Calculated properties

the gas-phase reaction Cu(iPr-amd) → Cu + iPr-amd (iPr-amd: N,N'-diisopropylacetamidinate) was studied in a collision-limit estimate on CCSD(T)//PBE0-D3(BJ) with Lindemann falloff (remark: not checked against measurements; the program warned about an electronic state), where its log10 of an upper bound on the rate constant in s⁻¹ (300 °C, in 100 Pa of N2) equals -9.6.
the gas-phase reaction Co(Me-amd)2 → Co(CH3NC(CH3)N)(Me-amd) + CH3 (Me-amd: N,N'-dimethylacetamidinate) was studied in a collision-limit estimate on ωB97M-V//PBE0-D3(BJ) with Lindemann falloff (remark: not checked against measurements; a ground state's spin is unsure), where its log10 of an upper bound on the rate constant in s⁻¹ (300 °C, in 100 Pa of N2) equals -12.0.
Within a collision-limit estimate on ωB97M-V//PBE0-D3(BJ) with Lindemann falloff, the gas-phase reaction CH3C(CH2)CH3 → CH3C(CH2)CH2 + H (remark: not checked against measurements) is found to have a log10 of an upper bound on the rate constant in s⁻¹ (300 °C, in 100 Pa of N2) of -16.7.